First-principles data

[r2SCAN+rVV10] ZnCdIn4Se8 (space group C2): harmonic average of the effective mass of holes over crystal directions = 0.329 m₀
[TPSS] Mg2GeSiO6 (space group Cc), +3.6% uniaxial strain along [010], other dimensions held (remark: doubtful): harmonic average of the effective mass of holes over crystal directions = 4.137 m₀